DFT results

* a-Ga-Zn-O (cation ratio Ga:Zn = 2:1), O vacancy (charge +1; the missing O was bonded to 2 Ga and 1 Zn; nearest metals Ga at 1.7 Å, Ga at 1.8 Å, Zn at 2.1 Å, Zn at 3.1 Å and Ga at 3.3 Å): HSE06 hybrid DFT (remark: not checked against measurements; a learned potential made the glass) energy relative to the average of the states with one more and one fewer electron (positive means this form is never stable) 1.15 eV
* a-In-Zn-O (cation ratio In:Zn = 5:1), O vacancy holding one H (charge 0; as H on metal; the missing O was bonded to 4 In; nearest metals In at 1.8 Å, In at 2.4 Å, In at 2.7 Å, In at 2.7 Å and Zn at 3.4 Å): HSE06 hybrid DFT (remark: not checked against measurements; a learned potential made the glass; it may ionize in a larger cell) energy relative to the average of the states with one more and one fewer electron (positive means this form is never stable) 0.93 eV
* amorphous In-Ga oxide (In:Ga = 3:1), O vacancy (charge +1; the missing O was bonded to 2 In and 1 Ga; nearest metals Ga at 1.7 Å, In at 2.3 Å, In at 2.4 Å, In at 3.1 Å and Ga at 3.5 Å): HSE06 hybrid DFT (remark: not checked against measurements; a learned potential made the glass) energy relative to the average of the states with one more and one fewer electron (positive means this form is never stable) 1.18 eV
* glassy InGaZnO4, O vacancy holding one H (charge 0; as H on metal; the missing O was bonded to 1 In, 1 Ga and 2 Zn; nearest metals Ga at 2.0 Å, Zn at 2.2 Å, In at 2.3 Å, Zn at 2.4 Å and In at 3.5 Å): HSE06 hybrid DFT (remark: not checked against measurements; a learned potential made the glass; it may ionize in a larger cell) energy relative to the average of the states with one more and one fewer electron (positive means this form is never stable) 0.92 eV